At the transition-state theory on r²SCAN+rVV10 level, the reaction Mo(cht)(CO)3 → C10H7MoO3* + H* (by C-H scission, on the surface's metal atoms; Mo(cht)(CO)3 = tricarbonyl(cycloheptatriene)molybdenum) at a full inhibitor layer of bis(dimethylamino)dimethylsilane (bound by SiMe2(NMe2)2 → SiC4H12N* + C2H6N*; 1.1 per nm²), less one molecule per cell, on TiN(100) (clean surface) (1.78 nm² cell, gas at 10 Pa) (remark: not checked against measurements; assumes that the H is carried off; with estimated vibrations) shows a log10 of the net rate per site in s⁻¹, ignoring competing reactions (150 °C) of -3.5, a log10 of the net rate per site in s⁻¹, ignoring competing reactions (250 °C) of -0.4 and a log10 of the net rate per site in s⁻¹, ignoring competing reactions (350 °C) of 1.8.
At the transition-state theory on r²SCAN+rVV10 level, the reaction MoOCl3* + H2 → MoHOCl2* + HCl on (0001)-oriented AlN (uppermost Al sites ¾ NH2, ¼ NH3) with N-bound MoOCl3 left by HCl elimination between MoOCl4 and a surface N-H group (1.00 nm² cell, gas at 10 Pa) (remark: not checked against measurements; the polar slab has an unscreened field; the precursor's own reaction is doubtful) shows a log10 of the net rate per site in s⁻¹, ignoring competing reactions (150 °C) of -7.9, a log10 of the net rate per site in s⁻¹, ignoring competing reactions (250 °C) of -5.8, a log10 of the net rate per site in s⁻¹, ignoring competing reactions (350 °C) of -4.4 and a log10 of the net rate per site in s⁻¹, ignoring competing reactions (450 °C) of -3.4.
According to transition-state theory on r²SCAN+rVV10, the reaction [C6H6N]* + TaCl5 → Cl* + [C6H6N]TaCl4* at a full inhibitor layer of aniline (bound by aniline → C6H6N* + ½ H2; 2.7 per nm²) on clean W(110) (1.48 nm² cell, gas at 10 Pa) (remark: not checked against measurements; an unconfirmed saddle; the product can fall back, so it assumes a further step that takes 1 s; with estimated vibrations) has a log10 of the net rate per site in s⁻¹, ignoring competing reactions (250 °C) of -1.1, a log10 of the net rate per site in s⁻¹, ignoring competing reactions (400 °C) of -4.0 and a log10 of the net rate per site in s⁻¹, ignoring competing reactions (550 °C) of -5.8.
At the transition-state theory on r²SCAN+rVV10 level, the reaction Si-H* + MoOCl4 → Si-MoOCl3* + HCl on Si(110), with one H on each top Si atom (1.25 nm² cell, gas at 10 Pa) (remark: this method missed its lab check on sticking probabilities; a lower path may exist; a spin crossing wasn't calculated; an electron probably moves on adsorption; its electronic state is in doubt) shows a log10 of the net rate per site in s⁻¹, ignoring competing reactions (150 °C) of -7.2, a log10 of the net rate per site in s⁻¹, ignoring competing reactions (250 °C) of -5.4, a log10 of the net rate per site in s⁻¹, ignoring competing reactions (350 °C) of -4.2 and a log10 of the net rate per site in s⁻¹, ignoring competing reactions (450 °C) of -3.2.